Task: estimate the DD-PBE0 result for interstitial H at the Σ3 (112)[1-10] symmetric tilt grain boundary in diamond-cubic Si (charge +1, GB area of 1.45 nm² per solute atom) (remark: not checked against measurements; no finite-size charge correction).
Answer: solute binding energy at the most stable site relative to an interstitial site in bulk Si, negative if bound -0.40 eV